rhombohedral ordered Sc0.4In0.6N (R3m), (11-20)-oriented surface, 3.5 Å thick film; DFT (LDA); electron affinity (EA) 3.42 eV